{"formula": "ordered PtGe₀.₅Si₀.₅", "sg": "P4/mmm", "case": "under 8 GPa pressure", "xc": "r²SCAN", "density of electronic states g(E) within roughly 0.2 eV on either side of the Fermi level [states/eV per atom]": 0.446, "average Fermi velocity [10⁵ m/s]": 6.900}
{"formula": "CNNb₂", "sg": "R3̄m", "case": "biaxially strained by +0.5% in the (101̄0) plane", "xc": "LDA", "density of electronic states g(E) within roughly 0.2 eV on either side of the Fermi level [states/eV per atom]": 0.318, "average Fermi velocity [10⁵ m/s]": 7.308}
{"formula": "Ag₂Co₃", "sg": "R3̄m", "xc": "r²SCAN", "density of electronic states g(E) within roughly 0.2 eV on either side of the Fermi level [states/eV per atom]": 0.655, "electron spin polarization in an energy window around E_F [%]": -63.65, "largest local spin magnetic moment μ_spin [μ_B]": 1.946}
{"formula": "FeSe", "sg": "Fm-3m", "xc": "LDA", "remark": "not the ground state", "density of electronic states g(E) within roughly 0.2 eV on either side of the Fermi level [states/eV per atom]": 1.858, "average Fermi velocity [10⁵ m/s]": 2.529, "electron spin polarization in an energy window around E_F [%]": -73.26, "largest local spin magnetic moment μ_spin [μ_B]": 2.662}
{"formula": "PtS₄V", "sg": "P2/m", "xc": "LAK", "density of electronic states g(E) within roughly 0.2 eV on either side of the Fermi level [states/eV per atom]": 0.364, "electron spin polarization in an energy window around E_F [%]": 71.80, "largest local spin magnetic moment μ_spin [μ_B]": 1.283}
{"formula": "AlCTaTi", "sg": "P6₃mc", "xc": "r²SCAN", "density of electronic states g(E) within roughly 0.2 eV on either side of the Fermi level [states/eV per atom]": 0.336}
{"formula": "EuGe₂Ir₂", "sg": "I4/mmm", "xc": "revPBE", "remark": "doubtful", "density of electronic states g(E) within roughly 0.2 eV on either side of the Fermi level [states/eV per atom]": 0.708, "electron spin polarization in an energy window around E_F [%]": 55.78}
{"formula": "HfO₆SrTi₂", "sg": "P4/mmm", "xc": "optB88-vdW", "density of electronic states g(E) within roughly 0.2 eV on either side of the Fermi level [states/eV per atom]": 0.457}
{"formula": "Ag₂Al₃Cu₃", "sg": "P6̄m2", "xc": "PBE", "density of electronic states g(E) within roughly 0.2 eV on either side of the Fermi level [states/eV per atom]": 0.259}
{"formula": "Zr2Si", "sg": "I4/mcm", "xc": "r²SCAN", "density of electronic states g(E) within roughly 0.2 eV on either side of the Fermi level [states/eV per atom]": 0.463}
{"formula": "ordered Sn₀.₃Si₀.₇", "sg": "I4̄m2", "case": "uniaxial [001] strain of -0.75%", "xc": "r²SCAN", "density of electronic states g(E) within roughly 0.2 eV on either side of the Fermi level [states/eV per atom]": 0.120, "energy relative to the unstrained structure [meV per atom]": 0.421, "σ (uniaxial, tension positive) [GPa]": -0.720}
{"formula": "CoTi", "sg": "Pm3̄m", "xc": "PBEsol", "remark": "doubtful", "density of electronic states g(E) within roughly 0.2 eV on either side of the Fermi level [states/eV per atom]": 1.122, "Drude ħω_p (rms average over x, y and z) [eV]": 5.445, "directionally averaged resistivity–mean free path product [10⁻¹⁶ Ω m²]": 6.517}
{"formula": "Ge₂Pd₃PtSi₂", "sg": "Pm", "case": "uniaxial [100] strain of +1%", "xc": "PBEsol", "density of electronic states g(E) within roughly 0.2 eV on either side of the Fermi level [states/eV per atom]": 0.259, "energy relative to the unstrained structure [meV per atom]": 0.448, "σ (uniaxial, tension positive) [GPa]": 0.919}
{"formula": "CuPt", "sg": "R3̄m", "case": "using the PtAg cell parameters", "xc": "PBE", "remark": "doubtful", "density of electronic states g(E) within roughly 0.2 eV on either side of the Fermi level [states/eV per atom]": 0.471}
{"formula": "NbO₆Sr₂Ti", "sg": "P4/mmm", "case": "uniaxial [001] strain of +1.6%", "xc": "PBE", "density of electronic states g(E) within roughly 0.2 eV on either side of the Fermi level [states/eV per atom]": 0.205, "energy relative to the unstrained structure [meV per atom]": 2.620, "σ (uniaxial, tension positive) [GPa]": 4.207}
{"formula": "TaNiGeSi", "sg": "Pmn21", "case": "on the lattice of HfNiGeSi", "xc": "PBEsol", "density of electronic states g(E) within roughly 0.2 eV on either side of the Fermi level [states/eV per atom]": 0.632}